DFT results

Calculations on a Ti atom (bonded to 1 O at 2.05 Å and 5 N at 2.08 to 2.15 Å; bonded to the added O; 4.2 Å into the electrode from the electrode's outer plane) at interstitial O (2.4 Å into the electrode from the electrode's outer plane) in a stack of (010)-oriented monoclinic ZrO2 between two (001)-oriented TiN electrodes with O added at an areal density of 5.5 nm⁻² with PBEsol ΔSCF on r²SCAN geometries (remark: atoms' shifts narrowly missed their lab check; one small model of the interface; includes a wider rearrangement of the stack; atoms move off their sites) yield a core-level Ti 2p3/2 binding energy (from the Fermi level, calibrated to one measured line) of 455.56 eV, a core-level Ti 2p binding-energy shift (relative to the mean line inside the electrode without the defect) of 0.08 eV, an initial-state part of the Ti 2p shift (relative to the mean line inside the electrode without the defect) of 0.10 eV and a final-state (screening) part of the Ti 2p shift (relative to the mean line inside the electrode without the defect) of -0.02 eV.